LAK + defect scattering theory run on cubic CoSi2 (Fm-3m, #225), P_Co (remark: not checked against measurements) finished: residual resistivity in the dilute limit = 10.2 μΩ cm per at.%
r2SCAN + defect scattering theory run on cubic AlZr3 (Pm-3m, #221), Zr_Al (remark: not checked against measurements) finished: residual resistivity in the dilute limit = 12.9 μΩ cm per at.%
RPBE + defect scattering theory run on cubic RuSi (Pm-3m, #221), Al_Si (remark: not checked against measurements; may not be converged with the cell's size) finished: residual resistivity in the dilute limit = 0.623 μΩ cm per at.%
RPBE + defect scattering theory run on cubic AlRu (Pm-3m, #221), In_Al (remark: not checked against measurements) finished: residual resistivity in the dilute limit = 0.665 μΩ cm per at.%
RPBE + defect scattering theory run on cubic Ir (Fm-3m, #225), Os_Ir (remark: spin-orbit coupling would change it) finished: residual resistivity in the dilute limit = 0.472 μΩ cm per at.%
RPBE + defect scattering theory run on hexagonal TaSi2 (P6_222, #180), W_Ta (remark: not checked against measurements) finished: residual resistivity in the dilute limit (averaged over directions) = 14.1 μΩ cm per at.%
RPBE + defect scattering theory run on cubic CoSi (P2_13, #198), Cu_Co (remark: not checked against measurements; only the initial slope, as a whole at.% may add far less; may not be converged with the cell's size) finished: residual resistivity in the dilute limit = 232 μΩ cm per at.%
LAK + defect scattering theory run on cubic NiSi2 (Fm-3m, #225), Ti_i (remark: not checked against measurements; the real crystal may never be dilute in its defects) finished: residual resistivity in the dilute limit = 12.1 μΩ cm per at.%